First-principles data

HSE06 run on SnGe(10-10) slab (space group P63/mmc, No. 194), 11.2 Å thick hydrogen-passivated film (remark: doubtful: it includes the strain energy of another functional's geometry) finished: surface energy relative to the bulk and H2 molecules = 0.336 J/m²